Computed values

compound; symmetry; theory; ρ × λ (worst axis) [×10⁻¹⁶ Ω m²]
Ta-Pt-Ag compound TaPt₆Ag; P4/mmm; r2SCAN meta-GGA; 13.4
Nb₄Fe₃Si₅ (niobium iron silicide); Amm2; r2SCAN meta-GGA; 61.2